First-principles data

bare cubic TaN(100), distorted versus amorphous SiO2 with 4.1 OH per nm², initial uptake of MoO2Br2 with no inhibitor, precursor partial pressure 10 Pa by transition-state theory on r²SCAN+rVV10 (no better than guessing on published processes) (remark: this method missed its lab check on sticking probabilities; first steps on ideal surfaces, not a film's selectivity; one patch of a glass that a learned potential made; the limits are for a further step that takes 1 s or no time; the slab has a lower form; this approach missed its lab check on selectivity; uptake on TaN(100) may be too high) => lower-bound log₁₀ uptake-rate ratio, TaN(100)/SiO2, at 250 °C 2.2, lower-bound log₁₀ uptake-rate ratio, TaN(100)/SiO2, at 400 °C 2.8, lower-bound log₁₀ uptake-rate ratio, TaN(100)/SiO2, at 550 °C 3.2, upper limit of the common logarithm of the ratio of the uptake rate on the (100) surface of TaN to that on SiO2 at 250 °C 4.6, upper limit of the common logarithm of the ratio of the uptake rate on the (100) surface of TaN to that on SiO2 at 400 °C 4.7, upper limit of the common logarithm of the ratio of the uptake rate on the (100) surface of TaN to that on SiO2 at 550 °C 4.7